Calculated properties

compound	system	theory	transition-state interatomic distance of the H–C bond made in the reaction [Å]	transition-state interatomic distance of the La–O bond made in the reaction [Å]	TS bond length of the O–H bond that is cleaved [Å]	TS bond length r(La–C), shortest of 5 bonds broken in the reaction [Å]	TS bond length r(La–C), longest of 5 bonds broken in the reaction [Å]	lower bound on the imaginary vibrational wavenumber of the transition state [cm^-1]
α-cristobalite SiO2(101) with 4.9 single silanols per nm²	reaction Hf-O-H* + LaCp3 → Hf-O-La(C5H5)2* + CpH (next cycle's ligand exchange; following O-H* + HfCl4 → O-HfCl3* + HCl and then O-HfCl3* + H2O → O-HfCl2(OH)* + HCl and then O-HfCl2(OH)* + H2O → O-HfCl(OH)2* + HCl and then O-HfCl(OH)2* + H2O → O-Hf(OH)3* + HCl; the grafted Hf is bonded to one O and one OH of the surface), 1.63 nm² cell	r2SCAN+rVV10	1.34	2.40	1.33	2.93	3.03	1073